Computed values

In the lab, unstrained LiI (rock salt, Fm-3m) shows a band gap of 6.1 eV (mostly low-temperature values). When LiI in Fm-3m (+0.75% biaxial strain in the (001) plane) is calculated with mBJ, the calculated lowest direct bandgap is 5.725 eV.
In experiments on unstrained BaS (NaCl type, Fm-3m), the smallest direct gap is 3.94 eV (single crystal, 2 K, direct gap at X point). When rocksalt BaS in Fm3̄m, #225 (-1.5% biaxial strain in the (111) plane) is calculated with PBE0, the calculated lowest direct bandgap is 3.982 eV.
When Si2GeSn in P-4m2 (-0.5% biaxial strain in the (001) plane) is calculated with B3PW91, the calculated lowest direct bandgap is 1.390 eV.
When tetragonal Li₂CN₂ in I4/mmm, #139 (+3% biaxial strain in the (001) plane) is calculated with DFT-HSE06, the calculated lowest direct bandgap is 4.830 eV.
As measured, unstrained SiC (3C, F-43m) has a smallest direct gap of 6.0 eV (298 K). When 6H-SiC in P63mc (+3% uniaxial strain along [0001], other dimensions held) is calculated with DFT-r2SCAN, the calculated lowest direct bandgap is 3.510 eV.
We ran DFT-PBEsol on tetragonal In₂AlP₂As in I4̄m2, #119 (on the lattice of In2GaP2As) and found that its calculated lowest direct bandgap is 0.851 eV.
When Zn2STe in R3m (+0.75% biaxial strain in the (0001) plane) is calculated with LAK, the calculated lowest direct bandgap is 1.038 eV.
Measurements on unstrained ZnO (wurtzite, P63mc) find a band gap of 3.2 eV. We ran WC on wurtzite ZnO (-0.8% biaxial strain in the (0001) plane) and found that its calculated lowest direct bandgap is 0.886 eV.
When GaAs (F-43m) is measured, the band gap is 1.42 eV (sphalerite, 298 K). When zincblende GaAs in F4̄3m, #216 is calculated with HSE06@PBE, the calculated lowest direct bandgap is 1.249 eV.
When CdAs2O6 in P-31m (at 3 GPa) is calculated with DFT (LDA), the calculated lowest direct bandgap is 2.392 eV.
In experiments on HgGa2S4 (I-4), the smallest direct gap is 2.84 eV. When defect chalcopyrite HgGa₂S₄ in I4̄, #82 is calculated with HSE06@PBE, the calculated lowest direct bandgap is 2.686 eV.
We ran HSE06@PBE on rocksalt CsF in Fm3̄m, #225 (-3% biaxial strain in the (001) plane, other dimensions held) and found that its calculated lowest direct bandgap is 7.551 eV.
Experiment gives unstrained ZnS (2H, P63mc) a band gap of 3.91 eV (2 K, gap at Gamma). When wurtzite ZnS (+2.4% uniaxial strain along [0001], other dimensions held) is calculated with HSE06@PBE, the calculated lowest direct bandgap is 3.275 eV.
We ran DFT-HSE06 on trigonal InScN₂ in P3m1, #156 and found that its calculated lowest direct bandgap is 2.534 eV.
We ran DFT-PBE on K2NiF6 in Fm-3m and found that its calculated lowest direct bandgap is 1.729 eV.
We ran DFT-HSE06 on tetragonal Cd₂STe in P4̄m2, #115 and found that its calculated lowest direct bandgap is 1.388 eV.
We ran PBE0 on orthorhombic LiC in Immm, #71 (-0.8% biaxial strain in the (001) plane) and found that its calculated lowest direct bandgap is 5.241 eV.
As measured, B (amorphous) has a smallest direct gap of 2.08 eV (298 K, onset of direct absorption, tentative assignment, 0.37 um film, optical absorption). We ran HSE06@PBE on alpha-rhombohedral B (at 2.5 GPa) and found that its calculated lowest direct bandgap is 2.220 eV.
We ran revPBE on trigonal HfSiC₂ in P3m1, #156 (+1.6% biaxial strain in the (0001) plane) and found that its calculated lowest direct bandgap is 1.653 eV.
When rhombohedral CaCN₂ in R3̄m, #166 is calculated with DFT-PBEsol, the calculated lowest direct bandgap is 4.273 eV.
When rhombohedral LiNO₃ in R3̄c, #167 (+2.4% biaxial strain in the (0001) plane) is calculated with HSE06@PBE, the calculated lowest direct bandgap is 5.599 eV.
In experiments on unstrained InP (F-43m), the band gap is 1.35 eV (300 K). When zincblende InP (-0.75% biaxial strain in the (111) plane) is calculated with WC, the calculated lowest direct bandgap is 0.581 eV.
In experiments on unstrained C (diamond, Fd-3m), the smallest direct gap is 7.3 eV (Γ25'v to Γ15c). We ran DFT-PBEsol on C in Fd-3m (+1.6% biaxial strain in the (001) plane, other dimensions held) and found that its calculated lowest direct bandgap is 5.195 eV.
When unstrained SnS2 (CdI2 type, P-3m1) is measured, the smallest direct gap is 2.88 eV (single crystal, forbidden direct transitions, optical absorption). When 1T-SnS₂ (+1.6% biaxial strain in the (0001) plane) is calculated with DFT (LDA), the calculated lowest direct bandgap is 1.059 eV.